monoclinic HfO2 in P21/c, F on O's site next to interstitial H, on the O site with 3 Hf neighbours at a mean 2.08 Å, net spin 1 μB at charge +1 and 0 μB at charge 0, in a metastable form at charge 0; DD-r2SCAN (remark: one charge is never the lowest (negative U); a lower electronic state was found; the host also self-traps holes; such values missed their lab check); vertical emission energy for radiative hole capture at charge state 0 5.15 eV